crystal & space group & theory & result \\
\hline
Bi₂TlAsTe₂ & P3̄m1 & r2SCAN+rVV10 & elastic shear modulus 28 GPa; modulus of elasticity 69 GPa \\
wurtzite-stannite copper magnesium tin sulfide & - & r2SCAN+rVV10 & net magnetic moment μ 0.0 μB/atom \\
N₄H₁₆P₄O₁₂ & Cmce & r2SCAN+rVV10 & elastic shear modulus 10 GPa; modulus of elasticity 28 GPa \\
In₂Sc₂N₃ & P4̄m2 & r2SCAN meta-GGA & net magnetic moment μ 0.0 μB/atom \\